First-principles data

As1 Cu3 Se3 W1 (P2) (non-spin-polarized) was studied in r2SCAN meta-GGA, where its ΔH_f equals -0.3 eV atom⁻¹.